First-principles data

Calculations on BaTiSe3 (No. 20) with r2SCAN+rVV10 yield a quadrupole coupling size (Ti) of 16.2 MHz and a highest NQR line (Ti) of 3.41 MHz.
With r2SCAN meta-GGA, we obtain for CrFe2Ir9 (No. 123) a bulk modulus of 305 GPa.
With r2SCAN meta-GGA, we obtain for MgHf4Zn (No. 123) a width of hyperbolic range of 0.00 eV and a mean interband ε2 from 800 to 2500 nm of 31.
Calculations on M'-TbTaO4 with r2SCAN meta-GGA yield a mean electron effective mass of 1.80 electron masses.